Simulation summary

According to r2SCAN+U, KSrCrF6 (space group P-31c) has an electrons per atom (filled shells, K 3p) of 6.0, a band centre from the valence band top (filled shells, K 3p) of -11.18 eV, an electrons per atom (filled shells, Cr 3d) of 3.9, a band centre from the valence band top (filled shells, Cr 3d) of -1.95 eV, an electrons per atom (filled shells, F 2p) of 5.7 and a band centre from the valence band top (filled shells, F 2p) of -3.38 eV.
According to r2SCAN shifted to the HSE06 gap, K2Ni3Se4 (space group Fmmm) has a refractive index at long wavelengths of 2.59, an electronic permittivity of 6.73, a refractive index at 589 nm of 3.11, a birefringence at long wavelengths of 0.087, a birefringence at 589 nm of 0.220 and an onset of direct absorption at 1 per μm of 2.09 eV.
According to DFT (r2SCAN), FeCo2CuN (space group P4/mmm) has a shear modulus of 88.2 GPa, a Young's modulus of 231 GPa, a Poisson ratio of 0.31, a density of 7.97 g/cm³, a hydrostatic bulk modulus of 199 GPa and a universal anisotropy index of 0.91.
At the DFT (r2SCAN) level, BaAl4Sb2O12 (space group I4/m) shows a mean Bader basin volume (Ba) of 24.7 Å³, a mean Bader basin volume (Al) of 3.2 Å³, a mean Bader basin volume (Sb) of 8.8 Å³ and a mean Bader basin volume (O) of 13.2 Å³.
At the DFT (r2SCAN) level, SrZn2Al (space group Cmcm) shows a unscreened plasma energy of free electrons of 4.41 eV, a least unscreened plasma energy over polarisations of 3.64 eV, a lowest plasmon of 11.07 eV, a plasmonic quality −ε1/ε2 at 633 nm of 0.09, a sunlight absorbed by an opaque piece of 41 % and a daylight through a 10 nm film of 22 %.
At the DFT (r2SCAN) level, Ba2Mg3Zn2 (space group C2/m) shows a field gradient Vzz (Ba) of -11.2 ×10²¹ V/m², a field gradient's asymmetry (Ba) of 0.91, a quadrupole coupling size (Ba) of 63.7 MHz, a highest NQR line (Ba) of 36.0 MHz, a field gradient Vzz (Zn) of 2.24 ×10²¹ V/m² and a field gradient's asymmetry (Zn) of 0.32.
According to DFT (r2SCAN), Mg2ZrPd2 (space group Cmmm) has a mean Bader charge (Mg) of 1.16 e, a mean Bader charge (Zr) of 1.48 e and a mean Bader charge (Pd) of -1.90 e.
At the r2SCAN+rVV10 level, Tl3PmAc2Se6 (space group C2/m) shows a formation energy of -1.6 eV/atom.
According to DFT (r2SCAN), Rh6Zn2B (space group Fm-3m) has a formation energy of -0.2 eV/atom.
At the r2SCAN shifted to the HSE06 gap level, CdZnS2 (space group P3m1) shows a refractive index at long wavelengths of 2.29, an electronic permittivity of 5.23, a refractive index at 589 nm of 2.42, a birefringence at long wavelengths of 0.046, a birefringence at 589 nm of 0.049 and an onset of direct absorption at 1 per μm of 2.54 eV.
According to DFT (r2SCAN), Zr8ZnC4 (space group I4/m) has a reflectance (450 nm) of 40 %, a reflectance (550 nm) of 40 %, a reflectance (633 nm) of 44 % and a reflectance (650 nm) of 45 %.
According to DFT (r2SCAN), Y2PdPt5 (space group Pbam) has a mean interband ε2 from 800 to 2500 nm of 15.
At the DFT (r2SCAN) level, AgMn2S4 (space group P2/m) shows an elastic constant (C44) of 5.5 GPa, an elastic constant (C55) of 13.4 GPa, an elastic constant (C66) of 40.1 GPa, an elastic constant (C15) of -12.4 GPa, an elastic constant (C25) of 2.7 GPa and an elastic constant (C35) of -11.7 GPa.
According to r2SCAN + SOC, ThHTeBr (space group R3m) has a valence spin splitting of 270 meV and a conduction spin splitting of 32 meV.
At the DFT (r2SCAN) level, Pt4GaSn (space group P4/mmm) shows a field gradient Vzz (Ga) of -3.36 ×10²¹ V/m², a field gradient's asymmetry (Ga) of 0.00, a quadrupole coupling size (Ga) of 13.9 MHz, a highest NQR line (Ga) of 6.95 MHz, a field gradient Vzz (Sn) of -10.5 ×10²¹ V/m² and a field gradient's asymmetry (Sn) of 0.00.
According to r2SCAN+rVV10, Sn2TeSe (space group R3m) has a colour CIELAB (L*) of 77, a colour CIELAB (a*) of 1, a colour CIELAB (b*) of 1 and a colour CIELAB (C*) of 2.
According to r2SCAN+rVV10, Tl2Cu2Hf3Se8 (space group C2/m) has a bulk modulus of 39 GPa.
At the DFT (r2SCAN) level, Nb6InAl (space group Pm-3) shows an interband ε2 (3 eV) of 20 and an interband ε2 (5 eV) of 10.
According to DFT (r2SCAN), EuPdZn (space group Pnma) has a resistivity times mean free path along worst axis of 22.4 ×10⁻¹⁶ Ω m² and a spin polarisation of current of -27 %.
According to DFT (r2SCAN), Y2PtSi (space group Amm2) has a plasma frequency of 2.82 eV, a rms Fermi velocity of 3.59 ×10⁵ m/s, a resistivity times mean free path of 23.5 ×10⁻¹⁶ Ω m², a lowest plasma frequency of 1.52 eV, a highest plasma frequency of 3.70 eV and a resistivity times mean free path along best axis of 14.7 ×10⁻¹⁶ Ω m².
At the DFT (r2SCAN) level, Sr2Cu2Al (space group C2/c) shows a colour CIELAB (L*) of 85, a colour CIELAB (a*) of -1, a colour CIELAB (b*) of 6 and a colour CIELAB (C*) of 6.
At the r2SCAN + SOC level, RbK3Cu2P2 (space group Pm) shows a valence spin splitting of 0.00 meV and a conduction spin splitting of 0.00 meV.
According to DFT (r2SCAN), DyFeB4 (space group Pbam) has a states at the Fermi level per eV per atom of its element (Dy 5d) of 0.15, a states at the Fermi level per eV per atom of its element (Fe 3d) of 0.60 and a states at the Fermi level per eV per atom of its element (B 2p) of 0.097.
At the GW (G₀W₀@HSE06) level, AuAsO3 (space group C2/m) shows a quasiparticle weight at valence top of 0.76 and a quasiparticle weight at conduction bottom of 0.78.